First-principles data

1. benzotriazole adsorbed on Ru(0001), with a quarter layer of O in hcp hollows (2×2), 0.99 intact molecules per nm²: r²SCAN+rVV10 shortest N_ads–Ru_surf bond distance 2.05 Å, maximum change in N–N bond length upon adsorption 0.066 Å, largest change in carbon-nitrogen bond length on adsorption -0.018 Å